1. NV⁻ in 3C-SiC (3 side Ge, ε = (+0.3, +0.3, +2)%): VASP (PBE, k-mesh) zero-phonon line (ZPL) 1.031 eV
2. OV⁰ in 3C-SiC with back C at (−1, +1, +0.5)% strain: our DFT code (r2SCAN) zero-phonon line (ZPL) 1.285 eV, Stark dipole moment along z -0.972 D
3. strained hexagonal BN (ε = (+2, 0)%) with C impurities at (0,0), (1,1) and (2,1) on the boron sublattice and at (0,0), (1,0) and (2,0) on the nitrogen sublattice: our DFT code (HSE06) zero-phonon line (ZPL) 2.763 eV, total Huang–Rhys factor S 1.69, dipole moment change on excitation 1.06 D, triplet energy relative to the ground state 2.14 eV